First-principles data

formula, space group, system, functional, remark, result
Al4P2S3, Cc, -, r2SCAN meta-GGA, -, electron effective mass in the lightest direction 0.25 mₑ; maximum directional electron effective mass 0.67 mₑ; electron DOS mass 0.44 mₑ; vertical energy gap from the conduction band edge to the next band up 1.04 eV; smallest vertical gap to the next band up among states near the conduction band edge 0.96 eV; magnitude of the exchange splitting of the conduction band edge 0.00 eV
CaInCl3, "R-3, #148", -, r2SCAN+rVV10, without LO-TO splitting, highest optical phonon frequency at Γ 242 1/cm
LiPd2B, "Amm2, #38", -, r2SCAN meta-GGA, -, formation energy from the elements -0.21 eV/atom
inverse spinel Mg2SnO4, Imma, -, "r2SCAN, with polar phonons by Feynman's polaron", -, large-polaron mass m_pol (electrons) 0.428 mₑ
Cd5(BO3)3Br, "Cm, #8", -, HSE06 hybrid DFT, -, computed smallest direct gap 3.49 eV
NaCa2Sn2Bi, P4mm, no spin, r2SCAN meta-GGA, -, formation energy from the elements -0.57 eV/atom
LiZnO, R-3m, -, HSE06 hybrid DFT, -, computed smallest direct gap 2.05 eV
La2Ni2Br, Ama2, -, "phonons alone in r2SCAN, at 300 K", -, r2SCAN electron mean free path at 300 K 2.9 nm
Sn2TeSe, "P21/m, #11", "gap: G0W0, wavelength: 1064, thickness: 500", r2SCAN meta-GGA, -, computed Kane energy EP of the lowest direct interband transition 0.82 eV
Mg2Pt2Sn, "P-3m1, #164", -, "r2SCAN, from the optical spectrum", -, free-carrier plasma frequency ωp 6.32 eV
YGe2, "Cmmm, #65", -, r2SCAN meta-GGA, -, integrated solar absorptance A_sol of an optically flat surface 39 %; −ε1/ε2 at 555 nm 0.29; reflectivity R(λ = 555 nm) 61 %; light transmittance τv of a layer of thickness 10 nm under daylight illumination 23 %; reflectance contrast between polarisations at 555 nm 9 points
IrSbTe, "P213, #198", -, "r2SCAN, averaged at 300 K", -, ⟨mh*⟩ 0.33 mₑ
TaRu2B2, "P31, #144", -, r2SCAN meta-GGA, -, rms Fermi velocity 1.37 10⁵ m/s
Ba2BiNbO6, R-3, -, "the study of doping limits (r2SCAN, against HSE06's band edges)", -, VBM-referenced Fermi energy at the hole-doping limit 0.62 eV
SnNb2S4, "R-3m, #166", -, r2SCAN meta-GGA, -, atomic volume 20.7 Å³/atom
Ta5Ga3, "I4/mcm, #140", -, r2SCAN meta-GGA, -, net spin moment 0.00 Bohr magnetons per atom